With ωB97M-V/SMD//B3LYP-D4 with no outer waters, we obtain for aqueous-phase [Hg(C3H3O4)(OH)(H2O)2] (distorted seesaw, singlet, ligand bound by 1 carboxyl O, protonated at carboxyl O; ligand, in any protonation state: malonate) a Wiberg bond order of the Hg–O(carboxyl) bond of 0.32 and a Wiberg index for the mercury–hydroxide bond of 0.47.